{"compound": "orthorhombic PdAgO3", "space_group": "No. 65", "system": "carbon-for-oxygen substitution (3-fold site), 1 in 18", "method": "LDA", "DOS within ~0.4 eV of EF [states/eV per atom]": 0.376}
{"compound": "hexagonal ordered ScSe0.5S0.5", "space_group": "No. 194", "system": "bromine-for-selenium substitution, 1 in 8", "method": "r2SCAN", "DOS within ~0.4 eV of EF [states/eV per atom]": 0.422}
{"compound": "hexagonal LaYNi4Ga2", "space_group": "No. 187", "system": "neutral gallium interstitial, 32-atom cell", "method": "HSEsol", "DOS within ~0.4 eV of EF [states/eV per atom]": 0.485}
{"compound": "Pt2CuZn", "space_group": "P4/mmm", "system": "Pd substituting for Cu, 1 in 8", "method": "PBEsol", "DOS within ~0.4 eV of EF [states/eV per atom]": 0.605}